hexagonal SiC in P6₃mc, C-site N impurity at the basal 30° Shockley partial dislocation with Si core, 4H polytype, Burgers vector 1/3⟨1-100⟩, line along ⟨11-20⟩, glide plane (0001), core structure: glide set, with its core atoms paired along the line, one defect per 12.3 Å of line by dielectric-dependent r²SCAN hybrid on r²SCAN geometries (remark: the same calculation in r2SCAN missed its lab check in Si) -> dislocation binding energy of the defect with charge +1, positive if attractive 0.26 eV
cubic Ge in Fd3̄m, Cu_Ge at the 30° Shockley partial, Burgers vector 1/6⟨112⟩, line along ⟨110⟩, glide plane (111), core structure: glide set, with its core atoms paired along the line, one defect per 16.1 Å of line by HSE06 on r²SCAN geometries (remark: the same calculation in r2SCAN missed its lab check in Si; an electronic state is unsure) -> segregation energy from the bulk (charge state -2) to the dislocation core (charge state -1), Fermi level at mid-gap, sign chosen so that positive means attraction 1.18 eV, dislocation binding energy of the defect with charge -1, positive if attractive 1.21 eV
cubic Si in Fd3̄m, Ge_Si at the 30° Shockley partial, Burgers vector 1/6⟨112⟩, line along ⟨110⟩, glide plane (111), core structure: glide set, with its core atoms paired along the line, one defect per 15.4 Å of line by DFT-r2SCAN (remark: this method missed its lab check) -> dislocation binding energy of the defect with charge 0, positive if attractive 0.06 eV
cubic InP in F4̄3m, substitutional Si on the In site at the P-core 30° Shockley partial, Burgers vector 1/6⟨112⟩, line along ⟨110⟩, glide plane (111), core structure: glide set, with its core atoms paired along the line, one defect per 16.7 Å of line by DFT-r2SCAN (remark: this method missed its lab check in Si; includes the potential of a charged line, which depends on the cell) -> dislocation binding energy of the defect with charge +1, positive if attractive 0.23 eV
cubic GaAs in F4̄3m, substitutional Cr on the Ga site at the As-core 90° Shockley partial, Burgers vector 1/6⟨112⟩, line along ⟨110⟩, glide plane (111), core structure: glide set, with the double-period reconstruction, one defect per 16.0 Å of line by dielectric-dependent r²SCAN hybrid on r²SCAN geometries (remark: the same calculation in r2SCAN missed its lab check in Si; includes the potential of a charged line, which depends on the cell) -> dislocation binding energy of the defect with charge -1, positive if attractive 1.29 eV
GaN in P63mc, interstitial Li at the threading edge (a-type) dislocation, Burgers vector 1/3⟨11-20⟩, line along [0001], glide plane (1-100), core structure: 5/7 ring, one defect per 10.4 Å of line by HSE06 on r²SCAN geometries (remark: the same calculation in r2SCAN missed its lab check in Si) -> binding energy to the dislocation (positive = attractive) at a Fermi level 1.6 eV above the VBM 1.79 eV, binding energy to the dislocation (positive = attractive) at a Fermi level 2.8 eV above the VBM 3.33 eV
cubic Cu in Fm3̄m, copper vacancy at the edge dislocation with b = 1/2⟨110⟩, Burgers vector 1/2⟨110⟩, line along ⟨112⟩, glide plane (111), one defect per 8.7 Å of line by DFT-PBEsol (remark: the same calculation in r2SCAN missed its lab check) -> segregation energy to the dislocation, sign chosen so that positive means attraction 0.34 eV
Ru in P63/mmc, interstitial S at the basal ⟨a⟩ edge dislocation, Burgers vector 1/3⟨11-20⟩, line along ⟨1-100⟩, glide plane (0001), one defect per 9.3 Å of line by r²SCAN on PBEsol geometries (remark: this method missed its lab check in other metals) -> segregation energy to the dislocation, sign chosen so that positive means attraction 5.21 eV
cubic Al in Fm3̄m, Hf_Al at the 60° 1/2⟨110⟩ dislocation, Burgers vector 1/2⟨110⟩, line along ⟨110⟩, glide plane (111), one defect per 8.5 Å of line by DFT-PBEsol (remark: the same calculation in r2SCAN missed its lab check) -> segregation energy to the dislocation, sign chosen so that positive means attraction 0.14 eV
cubic Mo in Im3̄m, substitutional Ni on the Mo site at the 1/2⟨111⟩ screw dislocation, Burgers vector 1/2⟨111⟩, line along ⟨111⟩, one defect per 8.1 Å of line by r²SCAN on PBEsol geometries (remark: this method missed its lab check in other metals) -> segregation energy to the dislocation, sign chosen so that positive means attraction 0.91 eV
cubic Rh in Fm3̄m, substitutional Mn on the Rh site at the 1/2⟨110⟩ edge dislocation, Burgers vector 1/2⟨110⟩, line along ⟨112⟩, glide plane (111), one defect per 9.3 Å of line by RPBE on PBEsol geometries (remark: the same calculation in r2SCAN missed its lab check in other metals) -> segregation energy to the dislocation, sign chosen so that positive means attraction 0.15 eV
cubic W in Im3̄m, substitutional Sb on the W site at the 1/2⟨111⟩ screw dislocation, Burgers vector 1/2⟨111⟩, line along ⟨111⟩, one defect per 8.2 Å of line by RPBE on PBEsol geometries (remark: the same calculation in r2SCAN missed its lab check) -> segregation energy to the dislocation, sign chosen so that positive means attraction 0.97 eV
hexagonal AlN in P6₃mc, Mg substituting for Al at an a-type threading edge dislocation (TED), Burgers vector 1/3⟨11-20⟩, line along [0001], glide plane (1-100), core structure: 4 ring, one defect per 10.0 Å of line by dielectric-dependent r²SCAN hybrid on r²SCAN geometries (remark: the same calculation in r2SCAN missed its lab check in Si; the clean core has a lower form, which was corrected for) -> dislocation binding energy of the defect with charge -1, positive if attractive 1.69 eV